DFT results

r2SCAN gives Li at the Ag position (next to 4 Ag, 5 Al and 4 Cu) in Ag$_3$Al$_3$Cu [I4mm] (1 in 15) a density of electronic states g(E) within roughly 0.4 eV on either side of the Fermi level of 0.255 states/eV per atom.

HSE06 predicts that a neutral N interstitial defect in CuPt$_3$ [C2/m] (36-atom cell) has a density of electronic states g(E) within roughly 0.4 eV on either side of the Fermi level of 0.627 states/eV per atom.

r2SCAN predicts that Zr at the Sc position (site 2 of 2) in LaSc$_6$Y [P$\bar{6}$m2] (5.56% Zr) has a density of electronic states g(E) within roughly 0.4 eV on either side of the Fermi level of 1.568 states/eV per atom.

rev-vdW-DF2 predicts that strontium disilicide [R$\bar{3}$m] has a density of electronic states g(E) within roughly 0.4 eV on either side of the Fermi level of 0.159 states/eV per atom.

LDA predicts that a neutral Y vacancy defect (site 2 of 4) in ScSe$_7$Y$_4$ [Cm] (36-atom cell) has a density of electronic states g(E) within roughly 0.4 eV on either side of the Fermi level of 0.025 states/eV per atom.

GAM gives Ga at the Co position in hexagonal CoGeMn [P6$_3$/mmc] (1 in 12) a density of electronic states g(E) within roughly 0.4 eV on either side of the Fermi level of 0.673 states/eV per atom, a spin polarisation near the Fermi level of -38.56 %, a M$_{tot}$ per cell of 50.43 μ_B and a maximum site-projected spin moment of 3.520 μ_B.

HSE12 predicts that Ga at the Si position in Mn$_2$SiTa [Fm$\bar{3}$m] (1 in 8) (remark: doubtful: the cells may be in different spin or electronic states, so their differences needn't come from the stated change) has a density of electronic states g(E) within roughly 0.4 eV on either side of the Fermi level of 0.161 states/eV per atom and a maximum site-projected spin moment of 0.840 μ_B.

PBEsol gives Ni substituting for Fe in Sr3TiFe2O9 [P-3m1] (1 in 6) a density of electronic states g(E) within roughly 0.4 eV on either side of the Fermi level of 0.243 states/eV per atom, a spin polarisation near the Fermi level of -20.41 %, a M$_{tot}$ per cell of 17.09 μ_B and a maximum site-projected spin moment of 2.437 μ_B.

PBEsol predicts that Nb at the Hf position in Al$_5$HfIr [P4/mmm] (1 in 4) has a density of electronic states g(E) within roughly 0.4 eV on either side of the Fermi level of 0.378 states/eV per atom.

r2SCAN+SOC gives a neutral Ca vacancy defect in AlCa$_2$LaN [P4/mmm] (30-atom cell) a density of electronic states g(E) within roughly 0.4 eV on either side of the Fermi level of 0.712 states/eV per atom.

PBEsol gives Co substituting for Mn (site 2 of 3) in VMn3Se6 [R3] (1 in 9) (remark: not the ground state; doubtful) a density of electronic states g(E) within roughly 0.4 eV on either side of the Fermi level of 0.768 states/eV per atom, a spin polarisation near the Fermi level of -13.87 %, a M$_{tot}$ per cell of 18.52 μ_B and a maximum site-projected spin moment of 2.928 μ_B.

r2SCAN predicts that a neutral Se vacancy defect (site 3 of 4) in Mo$_2$Se$_8$TiW [Imm2] (24-atom cell) has a density of electronic states g(E) within roughly 0.4 eV on either side of the Fermi level of 0.345 states/eV per atom.

r2SCAN gives AuBa$_2$ [I4/mmm] a density of electronic states g(E) within roughly 0.4 eV on either side of the Fermi level of 0.883 states/eV per atom.

r2SCAN+SOC gives a neutral Sc interstitial in Sc8Ta [I4/mmm] (27-atom cell) a density of electronic states g(E) within roughly 0.4 eV on either side of the Fermi level of 1.284 states/eV per atom.

r2SCAN gives Na at the Sr position (site 1 of 2) in CuGaSr$_2$ [R3m] (1 in 14) a density of electronic states g(E) within roughly 0.4 eV on either side of the Fermi level of 0.725 states/eV per atom.

PBEsol predicts that Fe$_2$Ti$_3$W [P4/mmm] has a density of electronic states g(E) within roughly 0.4 eV on either side of the Fermi level of 0.685 states/eV per atom.

rev-vdW-DF2 gives Nb at the Hf position (site 2 of 3) in Hf$_3$S$_4$Te$_2$ [P3m1] (1 in 12) a density of electronic states g(E) within roughly 0.4 eV on either side of the Fermi level of 0.294 states/eV per atom.

r2SCAN+D3(BJ)-ATM+SOC predicts that a neutral Hf vacancy in Hf2TiPt9 [P4/mmm] (48-atom cell) has a density of electronic states g(E) within roughly 0.4 eV on either side of the Fermi level of 0.378 states/eV per atom.

r2SCAN predicts that a neutral Bi vacancy defect (site 3 of 3) in Bi$_5$Sn$_2$Sr$_4$ [P$\bar{1}$] (33-atom cell) has a density of electronic states g(E) within roughly 0.4 eV on either side of the Fermi level of 0.404 states/eV per atom.

r2SCAN predicts that Zr at the La position in Ga$_3$La$_2$SnZn$_4$ [C222] (1 in 6) has a density of electronic states g(E) within roughly 0.4 eV on either side of the Fermi level of 0.259 states/eV per atom.

PBEsol gives Hg substituting for Zn in Ba3Au2Zn2P4 [P-3m1] (1 in 8) a density of electronic states g(E) within roughly 0.4 eV on either side of the Fermi level of 0.193 states/eV per atom.

r2SCAN+SOC predicts that C$_4$Hf$_5$N$_2$Zr [P3m1] has a density of electronic states g(E) within roughly 0.4 eV on either side of the Fermi level of 0.162 states/eV per atom.

HSE06 predicts that W at the Sc position (next to 9 Ag and 1 Au) in Ag$_3$AuSc$_2$ [P4mm] (1 in 8) has a density of electronic states g(E) within roughly 0.4 eV on either side of the Fermi level of 0.278 states/eV per atom.

MS0 predicts that a neutral Te interstitial in GaGeInTe$_3$ [P3m1] (24-atom cell) has a density of electronic states g(E) within roughly 0.4 eV on either side of the Fermi level of 0.353 states/eV per atom.